First-principles data

Q: What does r2SCAN+rVV10 give for a vacuum-separated HfO$_2$ (101) slab containing 6 cation planes and constructed from the tetragonal structure (space group P42/nmc) (indexed to lattice parameters 3.6, 3.6 and 5.2 Å, clean slab, each 45 Å² surface cell containing 1 O vacancy and 1 Ba on outermost-layer Hf sites) (remark: this method missed its lab check; the doped film is only metastable; includes the doped film's leaving its phase with the dopants in the middle)?
A: The segregation energy from the film's middle (negative if favorable) is -2.200 eV per Ba.